Computed values

With r2SCAN, we obtain for PuScK2O4 in P2/m a nearest neighbours (Sc–O) of 2.15 Å, a nearest neighbours (Pu–O) of 2.35 Å and a nearest neighbours (K–O) of 2.70 Å.
With r2SCAN, we obtain for ZnFe7 in Fm-3m a nearest neighbours (Fe–Fe) of 2.58 Å and a nearest neighbours (Fe–Zn) of 2.58 Å.
With r2SCAN, we obtain for CeLi3Sb2 in P-3m1 a nearest neighbours (Li–Sb) of 2.77 Å, a nearest neighbours (Li–Li) of 2.87 Å and a nearest neighbours (Ce–Sb) of 3.27 Å.
Calculations on Rh6RuFe3 in P21/m with r2SCAN yield a nearest neighbours (Fe–Rh) of 2.56 Å and a nearest neighbours (Ru–Ru) of 2.63 Å.
With r2SCAN+rVV10, we obtain for WBa3P4 in Pbca a nearest neighbours (W–P) of 2.26 Å and a nearest neighbours (Ba–P) of 3.06 Å.
With r2SCAN, we obtain for Ti5NbZn4 in P4/mmm a nearest neighbours (Ti–Zn) of 2.72 Å and a nearest neighbours (Ti–Nb) of 2.79 Å.
With r2SCAN, we obtain for TlCoMnSe3 in P21/m a nearest neighbours (Co–Se) of 2.38 Å, a nearest neighbours (Mn–Se) of 2.51 Å and a nearest neighbours (Tl–Se) of 3.29 Å.
Calculations on C12H16O2 in P-1 with r2SCAN+rVV10 yield a nearest neighbours (C–H) of 1.09 Å, a nearest neighbours (C–O) of 1.21 Å and a nearest neighbours (C–C) of 1.51 Å.